First-principles data

Within r2SCAN+rVV10, the reaction EtOH → OEt* + H* (by O-H scission, opening one of the surface's Si-Si bonds; EtOH = ethanol) on Si(100)-(2×1):H with one H per dimer atom (cell footprint 1.18 nm²) is found to have an interatomic distance across the newly formed H–Si bond in the relaxed product of 1.48 Å and an interatomic distance across the newly formed O–Si bond in the relaxed product of 1.65 Å.

Within r2SCAN+rVV10, the reaction BH2* → BH* + H* (decomposition of an adsorbed fragment; the group's H moves to a surface Si atom that is two bonds from its site) at two neighbouring top atoms (Si-BH2 and bare Si) on otherwise H-covered 4H-SiC(0001) (0.98 nm² cell) is found to have an interatomic distance of the newly created H-Si bond in the reaction product of 1.49 Å.